{"formula": "amorphous HfO2 film surface with an areal OH density of 6.7/nm²", "case": "reaction Hf(NO3)4 → Hf(NO3)3* + NO3* at a full inhibitor layer of (dimethylamino)trimethylsilane (bound by SiMe3(NMe2) + H* → SiC3H9* + C2H7N; 2.5 per nm²), surface cell area 1.19 nm²", "xc": "rev-vdW-DF2//r²SCAN+rVV10", "remark": "not checked against measurements; one patch of a glass that a learned potential made; the top may be a constrained point on the way into the layer; the top of the way in, as none of the reaction's own was located", "transition-state energy (relative to the separated reactants) [eV]": 0.22, "shift of the transition-state energy by the inhibitor (inhibited less uninhibited surface, each at its best site) [eV]": 1.98}